{"formula": "ordered InP0.2As0.6Sb0.2", "sg": "C2", "case": "S on the As site (S_As) (site 2 of 3), 1 in every 9 substituted", "xc": "HSE06", "calculated highest occupied to lowest unoccupied eigenvalue gap [eV]": 0.000}
{"formula": "ordered Ta0.5Nb0.5Mo", "sg": "P4/mmm", "case": "Hf on the Ta site (Hf_Ta), 1 in every 8 substituted", "xc": "r2SCAN", "electronic density of states near the Fermi level (within about 0.4 eV) [states/eV per atom]": 0.738}
{"formula": "VNbS5", "sg": "P21/m", "case": "Ta on the vanadium site (Ta_V), 1 in every 4 substituted", "xc": "r2SCAN+D3(BJ)", "remark": "doubtful: the cells may be in different spin or electronic states, so their differences needn't come from the stated change", "average distance from the impurity site to the 6 nearest atoms [angstrom]": 2.447, "change in cell volume per atom [%]": 3.485}
{"formula": "Zr6C2O", "sg": "Pnnm", "case": "(010) surface, 11.3 Å film", "xc": "LDA", "electronic density of states near the Fermi level (within about 0.2 eV) [states/eV per atom]": 0.898}
{"formula": "SnCuLa3Se7", "sg": "P63", "case": "Br on the Se site (Br_Se) (site 1 of 3), 1 in every 14 substituted", "xc": "r2SCAN", "total magnetic moment per cell [Bohr magnetons]": 1, "maximum spin magnetic moment on a single atom [Bohr magnetons]": 0.207}
{"formula": "Nb3Ta2TiC3", "sg": "R3", "case": "neutral Ta monovacancy (V_Ta) (site 2 of 2), 36-atom supercell, elemental reference states", "xc": "HSE06", "remark": "doubtful: it includes the strain energy of another functional's geometry", "defect formation energy [eV]": 6.06}
{"formula": "NiAs-type nickel polonide", "case": "(10-10) surface plane, film 7.2 angstroms in thickness", "xc": "r2SCAN", "surface energy σ [J/m2]": 0.47}
{"formula": "Ni3Al", "sg": "P63/mmc", "case": "neutral Ni vacancy, 24-atom cell", "xc": "r2SCAN", "average outward breathing displacement of the defect's nearest neighbours [angstrom]": -0.022, "largest displacement magnitude among host-lattice atoms [angstrom]": 0.081}
{"formula": "ZnCN2 (zinc carbodiimide)", "sg": "R-3m", "case": "neutral Zn monovacancy (V_Zn), 32 atoms/cell", "xc": "r2SCAN", "average outward breathing displacement of the defect's nearest neighbours [angstrom]": 0.146, "largest displacement magnitude among host-lattice atoms [angstrom]": 0.152}
{"formula": "TiCo2NiSi5", "sg": "P3m1", "case": "Nb substituting for Ti, 1 in 4", "xc": "MACE-MPA-0 (machine-learned potential)", "substitution energy [eV]": 0.73}
{"formula": "Pd2Co3Fe", "sg": "P-3m1", "case": "(11-20) surface plane, film 7.8 angstroms in thickness", "xc": "MACE-MPA-0 (machine-learned potential)", "surface energy σ [J/m2]": 1.80}
{"formula": "Cu2Li2TeO6", "sg": "C2/m", "case": "neutral interstitial Xe (Xe_i), 33 atoms/cell", "xc": "r2SCAN", "total magnetic moment per cell [Bohr magnetons]": 0.000, "maximum spin magnetic moment on a single atom [Bohr magnetons]": 0.643}
{"formula": "Ta2NiS6", "sg": "C2/m", "case": "sheet, 1 layer thick", "xc": "BEEF-vdW", "electronic density of states near the Fermi level (within about 0.2 eV) [states/eV per atom]": 0.161}
{"formula": "ZnNaRbS2", "sg": "C2/c", "xc": "r2SCAN+SOC", "remark": "doubtful: it includes the strain energy of another functional's geometry", "formation energy [eV/atom]": -1.22}
{"formula": "AlB2-type titanium diboride", "sg": "P6/mmm", "case": "Pb on the Ti site (Pb_Ti), 1 in every 8 substituted", "xc": "BLYP", "electronic density of states near the Fermi level (within about 0.4 eV) [states/eV per atom]": 0.246}
{"formula": "Sn2GaAu2", "sg": "Cmc21", "case": "In on the Ga site (In_Ga), 1 in every 6 substituted", "xc": "HSE06", "electronic density of states near the Fermi level (within about 0.4 eV) [states/eV per atom]": 0.239}
{"formula": "Pb3SSe2", "sg": "P21/m", "case": "(010) surface, 6.4 Å film", "xc": "TPSS", "E_vac − E_CBM [eV]": 3.74}
{"formula": "Sc14HfTi", "sg": "Amm2", "xc": "r2SCAN", "unit-cell parameter a [angstrom]": 10.26, "lattice constant b [angstrom]": 6.562, "c-axis length [angstrom]": 11.44}
{"formula": "Au2BaGeTe4", "sg": "I222", "case": "(0 1 0) surface plane, film 4.0 angstroms in thickness", "xc": "optPBE-vdW", "ionization energy [eV]": 5.34}
{"formula": "In2ZnLa3", "sg": "P4/mmm", "case": "(1 0 1) surface plane, film 10.8 angstroms in thickness", "xc": "MS-B86bl", "WF [eV]": 2.92}
{"formula": "Cu2AgNi", "sg": "I4/mmm", "case": "(1 0 0) surface plane, film 3.7 angstroms in thickness", "xc": "LDA", "remark": "doubtful: it includes the strain energy of another functional's geometry", "surface energy σ [J/m2]": 1.78}
{"formula": "InZnCa", "sg": "Pnma", "case": "Si on the In site (Si_In), 1 in every 8 substituted", "xc": "r2SCAN", "unit-cell parameter a [angstrom]": 7.457, "lattice constant b [angstrom]": 4.637, "c-axis length [angstrom]": 8.025, "average distance from the impurity site to the 10 nearest atoms [angstrom]": 3.009, "change in cell volume per atom [%]": -2.160}
{"formula": "HfTiN2", "sg": "I41/amd", "case": "neutral N vacancy, 32-atom cell", "xc": "r2SCAN", "average outward breathing displacement of the defect's nearest neighbours [angstrom]": 0.029, "largest displacement magnitude among host-lattice atoms [angstrom]": 0.067}
{"formula": "ScF3 (scandium(III) fluoride)", "sg": "Pm-3m", "case": "H on the F site (H_F), 1 in every 24 substituted", "xc": "PET-MAD-S 1.6 (machine-learned potential)", "substitution energy [eV]": 5.53}
{"formula": "ZnHg2Te3", "sg": "I-4m2", "case": "(1 0 0) surface plane, film 4.5 angstroms in thickness", "xc": "PBEsol", "E_vac − E_CBM [eV]": 3.61}
{"formula": "LaPdGaAl", "sg": "R3m", "case": "Ge substituting for Ga, 1 in 8", "xc": "r2SCAN", "electronic density of states near the Fermi level (within about 0.4 eV) [states/eV per atom]": 0.596}
{"formula": "WTa2B2", "sg": "P4/mbm", "xc": "r2SCAN+SOC", "volume per atom [Å³/atom]": 12.2}
{"formula": "CuPt7", "sg": "Fm-3m", "xc": "r2SCAN+SOC", "electronic density of states near the Fermi level (within about 0.4 eV) [states/eV per atom]": 1.068}
{"formula": "Mg2Ba2Sb3", "sg": "P-1", "case": "neutral interstitial Mg (Mg_i), 28 atoms/cell", "xc": "HSE06", "calculated maximum bandgap in the neighbourhood of the Fermi energy [eV]": 0.659, "calculated highest occupied to lowest unoccupied eigenvalue gap [eV]": 0.659}
{"formula": "RhMn4Ta", "sg": "F-43m", "case": "Cr on the Mn site (Cr_Mn), 1 in every 16 substituted", "xc": "PBEsol", "substitution energy [eV]": 0.16}
{"formula": "Mg2BaTeS2", "sg": "Immm", "xc": "r2SCAN", "E_mix (ref. BaMg2S3 and BaMg2Te3, both Immm) [meV per atom]": 13.69}
{"formula": "Th7Te12", "sg": "P-6", "case": "neutral interstitial N (N_i), 38 atoms/cell", "xc": "r2SCAN", "largest displacement magnitude among host-lattice atoms [angstrom]": 0.379}